Computed values

Within MACE-MPA-0 (machine-learned potential), a substitutional P impurity at the Se site (PSe) (site 3 of 7) in Pt2 S1 Se7 Zr2 (P3m1, no. 156) (1 in 21) (remark: doubtful: it includes the strain energy of another functional's geometry) is found to have a ΔE_sub of 1.88 eV.
U4SbPN4 (Cmmm) was studied in SevenNet-l3i5 (machine-learned potential), where its VRH shear modulus G equals 33.51 GPa, its E_Hill equals 90.76 GPa, its highest zone-center phonon frequency of the computed cell equals 559.3 cm⁻¹, its ΔH_mix relative to U₂SbN₂ (I4/mmm) and U₂PN₂ (I4/mmm) equals 29.05 meV per atom, its polycrystalline Poisson's ratio ν (Hill average) equals 0.354 and its longitudinal sound velocity vl (polycrystalline) equals 3.668 km/s.
a Fe1 O6 Sb2(100) slab (P4₂/mnm, no. 136) (7.0 Å film) was studied in r2SCAN, where its E_vac − EF equals 5.82 eV.
Ag1 As3 La2 Rh4 (P-4m2, no. 115) was studied in HSE12s, where its density of states N(E) averaged over approximately EF ± 0.4 eV equals 0.365 states/eV per atom.
a Ba1 In1 Rh2(10-10) slab (R-3m, no. 166) (4.0 Å film) was studied in r2SCAN, where its surface energy σ equals 1.03 J m⁻².
Within r2SCAN, TaNb2VC2 (P3m1) is found to have a lattice constant a of 3.080 Å, a c-axis lattice parameter of 9.685 Å, a D_calc of 9.219 g/cc, an average nearest-neighbor distance ⟨dNN⟩ of 2.144 Å and a closest atom–atom distance of 2.067 Å.
SrZn2 (P63/mmc) was studied in HSE06, where its density of states N(E) averaged over approximately EF ± 0.4 eV equals 0.424 states/eV per atom.
Within r2SCAN, a substitutional Se impurity at the P site (SeP) in Ba1 Cu5 P2 Pd1 (P4/mmm, no. 123) (1 in 8) is found to have a lattice constant a of 4.106 Å, a c-axis lattice parameter of 8.860 Å, a mean distance between the dopant and its 5 nearest neighbours of 2.574 Å and an atomic volume change ΔΩ/Ω0 of 0.210 %.
A substitutional Cd impurity at the Ag site (CdAg) (site 1 of 2) in Ag2 Al1 In1 Te4 (I-4, no. 82) (1 in 10) was studied in HSE06, where its calculated widest band gap in the vicinity of the Fermi level equals 1.324 eV and its calculated E_gap (HOMO-LUMO) equals 0.000 eV.
The (100) surface plane of orthorhombic gersdorffite (NiAsS) (5.6 Å film) was studied in r²SCAN+SOC (remark: doubtful: it includes the strain energy of another functional's geometry), where its surface energy σ equals 0.53 J m⁻².
Within LDA, the (001) surface of MnCoPt2Ni2 (P2/m) (19.0 Å film) (remark: doubtful: it includes the strain energy of another functional's geometry) is found to have a surface energy σ of 1.84 J m⁻².
A substitutional Os impurity at the Fe site (OsFe) (next to 8 Fe) in Fe2 Si1 (P-3m1, no. 164) (1 in 24) was studied in SCAN+rVV10 (remark: doubtful: it includes the strain energy of another functional's geometry), where its ΔE_sub equals 3.29 eV.
Within HSE06, a B12 Hf1(001) slab (Fm-3m, no. 225) (11.0 Å film) is found to have a calculated bandgap energy of 0.00 eV.
Within r2SCAN, ThCr2Si2-type ErFe2Ge2 (I4/mmm) is found to have a density of states N(E) averaged over approximately EF ± 0.2 eV of 1.589 states/eV per atom, a near-EF spin polarization of -69.87 % and a largest on-site spin moment of 2.631 μB.
Within rVV10, a two-dimensional structure of Ge1 P1 (R3m, no. 160) (3 layers) (remark: doubtful) is found to have an E_vac − E_VBM of 5.01 eV.
Cr4 Ge1 Si1 W2 (P4/mmm, no. 123) was studied in PBEsol, where its calculated bandgap energy equals 0.00 eV.
Cu2 Hf1 S1 Se2 (C2/m, no. 12) was studied in PET-MAD-S 1.6+D3(BJ) (machine-learned potential), where its lowest optical phonon frequency at Γ (imaginary shown as negative) equals 45.56 cm⁻¹.
A thin film exposing the (100) face of C2 Ni1 Sc1 (about 8 Å thick) was studied in rMS-RPBEl, where its density of states N(E) averaged over approximately EF ± 0.2 eV equals 0.435 states/eV per atom.
Within PBEsol, a Be2 Hf1(11-20) slab (P6/mmm, no. 191) (11.3 Å film) is found to have a surface energy σ of 2.76 J m⁻².
Within PBEsol, an Ir1 O4 Ru1(010) slab (Cmmm, no. 65) (12.6 Å film) is found to have a density of states N(E) averaged over approximately EF ± 0.2 eV of 0.569 states/eV per atom.
A neutral Cu interstitial (Cuᵢ) in Co1 Ir1 O6 Pb1 (P312, no. 149) (27-atom cell) was studied in r2SCAN (remark: doubtful: the cells may be in different spin or electronic states, so their differences needn't come from the stated change), where its density of states N(E) averaged over approximately EF ± 0.4 eV equals 0.412 states/eV per atom.
Within MS-PBEl, a neutral H interstitial (Hᵢ) in Al1 Mg5 Sc6 (Cmmm, no. 65) (36-atom cell, from the pure elements) (remark: doubtful: it includes the strain energy of another functional's geometry) is found to have a ΔEf of -0.39 eV.
The (101) surface of YRhPO (P4/nmm) (10.5 Å film) was studied in PBEsol+DMFT, where its largest paramagnetic-state d-shell local moment at long times equals 0.039 μB, its largest instantaneous d-shell magnetic moment equals 1.201 μB and its mass enhancement m*/m equals 1.039.
A neutral Se antisite on the Te site (SeTe) (next to 1 Cd and 5 Pb) in Cd1 Pb5 Se3 Te3 (P1, no. 1) (24-atom cell) was studied in PBEsol, where its mean outward displacement of first-shell atoms from the defect site equals -0.102 Å and its displacement d_max of the most displaced host atom equals 0.163 Å.